DFT results

Q: What does r2SCAN+rVV10 give for a Hf atom (bonded to 3 N and 5 C, and to Ge of the surface) of intact adsorbed HfCp(NMe2)3 on Si0.5Ge0.5(100)-p(2×2) (clean, asymmetric-dimer model) (at a coverage of 0.82/nm²) (remark: one random arrangement of the alloy; partly dissociated, with a bond stretched by over 18%; at best metastable, as a reacted form is lower)?
A: The shortest Hf–N bond length is 2.05 Å, the longest Hf–N bond length is 2.45 Å, the shortest Hf–C bond length is 2.46 Å, the longest Hf–C bond length is 2.58 Å, the r(Hf_ads–Ge_surf) is 3.01 Å and the height above the topmost non-hydrogen atom of the adsorbate-free surface is 2.5 Å.

Task: estimate the r2SCAN+rVV10 result for a Hf atom (in C4H13HfN2O; bonded to 2 N and O, and to 3 O of the surface) of the adsorbed product of the step O-Hf(NMe2)3* + H2O → O-Hf(NMe2)2(OH)* + HNMe2 (earlier: Hf(NMe2)4 binds at O-H and loses NMe2 as HNMe2) on hydroxylated monoclinic HfO2(001), with 7.6 bridging OH per nm² (coverage 0.95 per nm²) (remark: the product may have lower forms).
Answer: shortest Hf–N bond length 2.06 Å, longest Hf–N bond length 2.07 Å, bonded Hf–O distance 2.09 Å, shortest Hf(adsorbate)–O(surface) bond length 2.17 Å, longest Hf–O(surf) bond length 2.21 Å and height above the topmost non-hydrogen atom of the adsorbate-free surface 1.2 Å

Q: What does r2SCAN+rVV10 give for a Hf atom (in C12H33HfN4; bonded to 4 N, and to 2 O of the surface) of reacted Hf(NEtMe)4 (turned into C12H33HfN4 (with H from the slab, on Ga and O)) on OH-terminated amorphous InGaZnO4 (6.9 OH nm⁻²) (at a coverage of 0.43/nm²) (remark: one small patch, and a learned potential made the glass; the surface is metastable, as it has a lower form; other products may be lower)?
A: The shortest Hf–N bond length is 2.07 Å, the longest Hf–N bond length is 2.42 Å, the shortest Hf(adsorbate)–O(surface) bond length is 2.09 Å, the longest Hf–O(surf) bond length is 2.11 Å and the height above the topmost non-hydrogen atom of the adsorbate-free surface is 1.2 Å.